Calculated properties

| Formula | Symmetry | Method | Result |
|---|---|---|---|
| monoclinic Sn₄Au₂Ba₃ | C2/m, monoclinic | r²SCAN | 5d-projected local density of states at the Fermi level per eV per barium atom 0.57; 5d-projected local density of states at the Fermi level per eV per gold atom 0.10; 5s-projected local density of states at the Fermi level per eV per tin atom 0.011; 5p-projected local density of states at the Fermi level per eV per tin atom 0.56 |
| hexagonal NbTiCP | P6̄m2, hexagonal | r²SCAN | 3d-projected local density of states at the Fermi level per eV per titanium atom 0.35; 4d-projected local density of states at the Fermi level per eV per niobium atom 0.44; 2p-projected local density of states at the Fermi level per eV per carbon atom 0.036; 3p-projected local density of states at the Fermi level per eV per phosphorus atom 0.039 |
| tetragonal Mg₁₁Ba | I4₁/amd, tetragonal | r²SCAN | 5d-projected local density of states at the Fermi level per eV per barium atom 0.84 |
| tetragonal Cr₅MoSi₂ | P4̄m2, tetragonal | r²SCAN | 4d-projected local density of states at the Fermi level per eV per molybdenum atom 0.47; 3d-projected local density of states at the Fermi level per eV per chromium atom 0.73; 3p-projected local density of states at the Fermi level per eV per silicon atom 0.11 |
| rhombohedral GaNi₈Ca₃ | R3m, rhombohedral | r²SCAN | 3d-projected local density of states at the Fermi level per eV per calcium atom 0.12; 3d-projected local density of states at the Fermi level per eV per nickel atom 0.65; 4s-projected local density of states at the Fermi level per eV per gallium atom 0.024; 4p-projected local density of states at the Fermi level per eV per gallium atom 0.25 |
| tetragonal InCd₃Ca₄ | I4/mmm, tetragonal | r²SCAN | 3d-projected local density of states at the Fermi level per eV per calcium atom 0.49; 4d-projected local density of states at the Fermi level per eV per cadmium atom 0.007; 5s-projected local density of states at the Fermi level per eV per indium atom 0.022; 5p-projected local density of states at the Fermi level per eV per indium atom 0.74 |
| Ti11Sb5 | I422 | r²SCAN | 3d-projected local density of states at the Fermi level per eV per titanium atom 1.17; 5s-projected local density of states at the Fermi level per eV per antimony atom 0.008; 5p-projected local density of states at the Fermi level per eV per antimony atom 0.075 |
| tetragonal PdMnTi₄ | P4/mmm, tetragonal | r²SCAN | 3d-projected local density of states at the Fermi level per eV per titanium atom 1.01; 3d-projected local density of states at the Fermi level per eV per manganese atom 1.29; 4d-projected local density of states at the Fermi level per eV per palladium atom 0.19 |
| orthorhombic PtLa₂Si₃ | Fmmm, orthorhombic | r²SCAN | 5d-projected local density of states at the Fermi level per eV per lanthanum atom 1.09; 4f-projected local density of states at the Fermi level per eV per lanthanum atom 0.083; 5d-projected local density of states at the Fermi level per eV per platinum atom 0.25; 3p-projected local density of states at the Fermi level per eV per silicon atom 0.24 |
| monoclinic Pt₂Ba₆PI₃ | C2/m, monoclinic | r2SCAN+rVV10 | 5d-projected local density of states at the Fermi level per eV per barium atom 0.90; 5d-projected local density of states at the Fermi level per eV per platinum atom 0.033; 3p-projected local density of states at the Fermi level per eV per phosphorus atom 0.30; 5p-projected local density of states at the Fermi level per eV per iodine atom 0.057 |
| monoclinic Y₁₅CaO₂₄ | C2, monoclinic | r²SCAN | 3d-projected local density of states at the Fermi level per eV per calcium atom 0.031; 4d-projected local density of states at the Fermi level per eV per yttrium atom 0.020; 2p-projected local density of states at the Fermi level per eV per oxygen atom 0.55 |
| hexagonal GaZnCa | P6̄m2, hexagonal | r²SCAN | 3d-projected local density of states at the Fermi level per eV per calcium atom 0.41; 3d-projected local density of states at the Fermi level per eV per zinc atom 0.009; 4s-projected local density of states at the Fermi level per eV per gallium atom 0.019; 4p-projected local density of states at the Fermi level per eV per gallium atom 0.45 |
| Sr6BiSe4 | Cmcm | r2SCAN+rVV10 | 4d-projected local density of states at the Fermi level per eV per strontium atom 0.038; 6s-projected local density of states at the Fermi level per eV per bismuth atom 0.001; 6p-projected local density of states at the Fermi level per eV per bismuth atom 0.019; 4p-projected local density of states at the Fermi level per eV per selenium atom 0.001 |
| Sc2Ir5ZnB2 | P4/mbm | r²SCAN | 3d-projected local density of states at the Fermi level per eV per scandium atom 0.41; 5d-projected local density of states at the Fermi level per eV per iridium atom 0.27; 3d-projected local density of states at the Fermi level per eV per zinc atom 0.025; 2p-projected local density of states at the Fermi level per eV per boron atom 0.13 |
| trigonal Al₇Mg₂ | P3̄1m, trigonal | r²SCAN | 3p-projected local density of states at the Fermi level per eV per aluminum atom 0.30 |
| tetragonal Sn₄PtIr₃Ba₂ | P4̄m2, tetragonal | r²SCAN | 5d-projected local density of states at the Fermi level per eV per barium atom 0.61; 5d-projected local density of states at the Fermi level per eV per iridium atom 0.94; 5d-projected local density of states at the Fermi level per eV per platinum atom 0.51; 5s-projected local density of states at the Fermi level per eV per tin atom 0.071; 5p-projected local density of states at the Fermi level per eV per tin atom 0.57 |